{"compound": "Sr2AgGe2", "space_group": "C2/m", "method": "DFT-r2SCAN", "cell volume per atom [Å³/atom]": 26.8}
{"compound": "Ba3ZrTa2O9", "space_group": "P4/mmm", "system": "neutral O vacancy (site 3 of 4), 30-atom cell, from the pure elements", "method": "WC", "remark": "doubtful: it includes the strain energy of another functional's geometry", "formation energy E_f [eV]": 6.98}